First-principles data

amorphous oxide with a metal composition of In:Ga:Zn = 4:1:1, O atom (bonded to 4 In; 3.88 Å from the defect) at interstitial H (charge -1; as H on metal; nearest metals In at 1.9 Å, In at 2.0 Å, In at 2.7 Å, In at 2.9 Å and In at 3.5 Å) by LAK on r2SCAN geometries (remark: such values missed their lab check; a learned potential made the glass; usually not the lowest form at this charge; the sign means little, as η is near 1) -> nuclear quadrupole coupling constant C_Q of ¹⁷O 1.35 MHz
CaF2(111), ligand transfer F* + AlCl(CH3)2 → CH3* + AlFCl(CH3), which hands CH3 to a top Ca atom (originally bonded to 7 F), 1.52 nm² cell by r2SCAN+rVV10 -> bond length of the newly formed C–Ca bond in the product state 2.71 Å
the aqueous cleavage of the Si-Ge bond of SiH(GeH3)2-GeH3 (a cluster model of SiGe) by HF with H3O⁺, 3 further explicit waters, etchant at 1 mol/L, its parts already together, direct path with no adduct by ωB97M-V/SMD//B3LYP-D4 (remark: this method missed its lab check; the change with temperature is unreliable; a lower path may exist; ωB97M-V's barriers for Ge and SiGe are far above those from measured etch rates) -> maximum Gibbs energy rise from the reactants or any minimum to a later transition state at 80 °C 143.5 kJ/mol, log10 of the Eyring rate constant per bond (s⁻¹) at 80 °C and 1 M preassociated etchant -8.4
monoclinic Ga$_{2}$O$_{3}$, Mg incorporated on the Ga sublattice adjacent to S incorporated on the O sublattice, charge 0, spin 1/2, on the O site with 3 Ga at a mean 1.91 Å and the Ga site with 6 O at a mean 2.00 Å, about C1 symmetry, nucleus: O with 3 Ga at 1.86 to 2.03 Å and 1 Mg at 2.14 Å, 2.98 Å from the atom with the most spin by r2SCAN on HSE06 geometries (remark: this charge is never the stable one; the sign means little, as η is near 1) -> ¹⁷O quadrupole coupling constant 3.10 MHz
Si(100)-(2×1):H,NH$_{2}$ with one of each on every dimer and all NH$_{2}$ along the same edge of the row, Cl atom (bonded to Ta; one of 5 alike) of intact adsorbed TaCl5, θ = 0.85 nm⁻² by HSE06 ΔSCF on r2SCAN+rVV10 geometries (remark: not checked against measurements; less sure, as electrons probably drifted into a level that the hole pulls down) -> core-level Cl 2p3/2 binding-energy shift relative to Cl bonded to Ta in gaseous TaCl$_{5}$, a mean over 5 such atoms -2.55 eV
Mn interstitial in a-Si$_{2}$N$_{2}$O, in charge state +2, E$_{F}$ = (E$_{VBM}$ + E$_{CBM}$)/2, averaged over the most favourable site per cell by r2SCAN+rVV10 on r2SCAN geometries (remark: not checked against measurements; a learned potential made the glass; the guest binds to a flaw of the glass in some cells) -> solution energy relative to bulk Mn 1.49 eV, E$_{sol}$ (ref. free Mn atom) -1.96 eV
Zr_Mo–H_ad defect pair in a free-standing trigonal-prismatic (2H) MoSe$_{2}$ monolayer by rev-vdW-DF2 (remark: the same atoms are lower as another defect; not checked against measurements) -> binding energy E$_{b}$ (neutral defects, isolated defects minus complex) 1.42 eV
second transition state in the aqueous cleavage of the Si-N bond of Si(NHSiH3)2F-NHSiH3 (a cluster model of silicon nitride) by acetic acid, 3 further explicit waters, etchant at 1 mol/L, associative path; at this point: Si-N breaks by B3LYP-D4/C-PCM -> silicon–nitrogen separation along the bond to the leaving group 2.618 Å, absolute value of the imaginary frequency 103 cm⁻¹
(0001)-oriented α-Al$_{2}$O$_{3}$ with a hydroxylated surface (15.3 bridging OH sites/nm²), band of the bend of OH bonded to two Al (the 3rd highest in wavenumber of 3 such; 2 modes per cell) at the reacting site after the step Ru(dmbd)(CO)3 → Ru(dmbd)(CO)2* + CO (dmbd = 2,3-dimethylbutadiene), cell area 1.4 nm² by r2SCAN+rVV10 (remark: not checked against measurements; the product may have lower forms; less sure, as it couples to atoms that were held) -> IR intensity per cell with the field normal to the surface 27 km/mol
pristine RuO$_{2}$(110), ordered monolayer of the carboxylic acid C19H38O2 (R-COOH → RCOO* + H*, R = octadecyl, H* on a surface anion) by BEEF-vdW on rev-vdW-DF2 geometries (remark: not checked against measurements; r2SCAN+rVV10's magnetism here may be an artefact; a small difference, which magnifies errors; at one density or more, not every molecule is bonded to the surface; at one density or more, protons moved, so the layer isn't quite the equation's product; at one density or more, without spin, though the layer may be magnetic) -> reaction energy per additional molecule as coverage goes from 3.40 to 5.10 nm⁻² (negative if favourable) 0.0 eV
wurtzite GaN in P63mc, B on Ga's site next to Li on Ga's site, net spin 1 μB at charge -1 and 0 μB at charge -2 by HISS (remark: such values missed their lab check) -> E(q = -1, R$_{eq}$ of q = -2) − E(q = -1, R$_{eq}$ of q = -1) 0.92 eV, Huang–Rhys factor S for relaxation in charge state -1 from the geometry of charge state -2 19, 1D effective phonon energy ħΩ, charge -1, -1/-2 CCD 44 meV, E(q = -2, R$_{eq}$ of q = -1) − E(q = -2, R$_{eq}$ of q = -2) 0.96 eV, Huang–Rhys factor S for relaxation in charge state -2 from the geometry of charge state -1 18, 1D effective phonon energy ħΩ, charge -2, -1/-2 CCD 49 meV
amorphous indium-zinc oxide (1:2 In:Zn), O atom (bonded to 2 In and 2 Zn; 2.64 Å from the defect) at interstitial H (charge -1; as H on metal; nearest metals In at 1.8 Å, Zn at 1.9 Å, Zn at 2.1 Å, In at 2.9 Å and In at 2.9 Å) by r2SCAN (remark: such values missed their lab check; a learned potential made the glass; usually not the lowest form at this charge) -> nuclear quadrupole coupling constant C_Q of ¹⁷O -2.92 MHz, electric field gradient asymmetry parameter 0.22
Rh(CH$_{2}$CHCH$_{2}$)(CO)$_{2}$* ⟶ Rh(CH$_{2}$CHCH$_{2}$)(CO)* + CO* on Al/Rh-terminated RhAl(110) with an H areal density of 7.9 atoms per nm², surface cell area 1.01 nm² by rev-vdW-DF2 -> d(Rh–C) at the transition state for the bond being cleaved 2.86 Å, magnitude of the TS imaginary frequency with the slab atoms held fixed 63 cm⁻¹, net atomic Bader charges summed over the adsorbate in the transition state -0.69 e, ZPE correction to the forward barrier -0.01 eV
beta-Si$_{3}$N$_{4}$ in P6$_{3}$/m, Hf incorporated on the Si sublattice adjacent to the O interstitial, global-minimum configuration found for each charge state by r2SCAN (remark: not checked against measurements) -> relaxation volume at charge -2, Fermi level at the top of the valence band 15.0 Å^3, relaxation volume for q = -2, E$_{F}$ at the CBM 10.4 Å^3, ∂E^f/∂ε$_{biax}$, (001) plane, tensile ε > 0, q = -2, E$_{F}$ = VBM -352 meV/%, strain sensitivity of the defect formation energy under [100] uniaxial tensile stress, signed minimum over orientations (q = -2, Fermi level at VBM) -223 meV/%, max. dE_f/dε over orientations (uniaxial stress ∥ [100], tensile ε > 0, q = -2, E$_{F}$ = E$_{VBM}$) 8 meV/%
diamond (C), Os substitutional, charge +1, spin 1/2, about D2d symmetry, nucleus: C with 4 C at 1.54 to 1.56 Å, 2.97 Å from the atom with the most spin, mean of 8 alike by r2SCAN on HSE06 geometries (remark: another electronic state than HSE06's) -> spin density integrated over the atom's Voronoi cell 0.000 electrons
unmodified iridium (111), ordered monolayer of the sulfonic acid C18H38O3S (R-SO3H → RSO3* + ½ H2, R = octadecyl), 1-molecule cell, 3.93 molecules/nm² by rev-vdW-DF2 -> total number of gauche linkages in the tails 0 per cell, average number of bonds to the surface 2 per molecule, average length of the bonds between the molecule's oxygen and surface iridium 2.13 Å
the reaction cyclo[CH2CH2CHCHCH]* → CpH* + H* on Al/Cu-terminated η2-CuAl(001) (axes b < c < a) by harmonic transition-state theory on r2SCAN+rVV10//rev-vdW-DF2 (remark: the same calculation in rev-vdW-DF2 missed its lab check on barriers) -> log10(k$_{f}$/s⁻¹) at 200 °C 2.7, log10(k$_{f}$/s⁻¹) at 300 °C 4.6, log10(k$_{f}$/s⁻¹) at 400 °C 5.9, common logarithm of the rate constant of the back reaction in s⁻¹ per site, at 300 °C and unit coverages 4.2
IrO2 in P42/mnm, In migration by the interstitial mechanism by r2SCAN (remark: a structure wasn't relaxed in its final electronic state) -> net Bader charge of the In atom in the transition state 1.76 e, μ(In) at the transition state 0 μB, V$_{rel}$ (saddle point) 17.1 Å^3, shortest In-O interatomic distance at the saddle point 2.10 Å, shortest In-Ir interatomic distance at the saddle point 2.56 Å
amorphous In-Ga oxide (In:Ga = 2:1), O atom (bonded to 3 In and 1 Ga; 3.20 Å from the defect) at interstitial H (charge -1; as H on metal; nearest metals In at 2.0 Å, In at 2.0 Å, Ga at 3.0 Å, Ga at 3.2 Å and In at 3.5 Å) by LAK on r2SCAN geometries (remark: such values missed their lab check; a learned potential made the glass; usually not the lowest form at this charge; includes a lasting rearrangement of the glass) -> nuclear quadrupole coupling constant C_Q of ¹⁷O 2.06 MHz
ClF3 adsorbed on hydroxylated monoclinic HfO2(001), with 7.6 bridging OH per nm², coverage 0.95 per nm², intact by ωB97M-V//r2SCAN+rVV10 (remark: not checked against measurements; partly dissociated, with a bond stretched by over 18%; at best metastable, as a reacted form is lower in r2SCAN+rVV10) -> E$_{ads}$ (negative for stable adsorption) -0.92 eV
bixbyite In$_{2}$O$_{3}$, Hf incorporated on the In sublattice adjacent to a missing O atom, In site type: 6 × O at mean 2.19 Å, spin polarization 0 μB at q = +3 and 1 μB at q = +2 by r2SCAN (remark: the pair isn't bound at some charges) -> generalized coordinate change ΔQ, charge states +3/+2 2.53 amu^½ Å, ΔR$_{max}$ between charge states +3 and +2 0.14 Å
a Si vacancy near the interface of Al2O3 on 4H-SiC(0001), 3.3 Å into the 4H-SiC from interface 1, the Si face, (0001), of 4H-SiC against Al2O3, at a site bonded to 4 C by r2SCAN (remark: one site in one model; shallow levels aren't counted; the defect moves or rebonds away from this site) -> stable charge state at the VBM of 4H-SiC 2 e, lowest-formation-energy charge state at the 4H-SiC conduction band minimum -3 e
gaseous SiMe3(OPh), name: trimethyl(phenoxy)silane by binary-encounter-Bethe (BEB) theory on Hartree-Fock orbitals with an ωB97M-V threshold (remark: this method missed its lab check) -> maximum of the total ionization cross section σ$_{ion}$(E) for electron collisions 24.9 Å²
amorphous gallium-zinc oxide (1:2 Ga:Zn), O atom (bonded to 4 Zn; 3.00 Å from the defect) at an O vacancy holding two H (charge +2; as one H on metal and a hydroxyl; the missing O was bonded to 4 Zn; nearest metals Zn at 1.8 Å, Zn at 1.9 Å, Zn at 2.1 Å, Zn at 2.4 Å and Zn at 3.4 Å) by r2SCAN (remark: not checked against measurements; a learned potential made the glass; without the cell's charged background, about 0.2 eV higher per unit of positive charge; with the core hole its sign may differ) -> initial-state O 1s binding energy relative to the average for oxygen in the defect-free film 0.04 eV, change in the atom's initial-state O 1s binding energy on introducing the defect 0.15 eV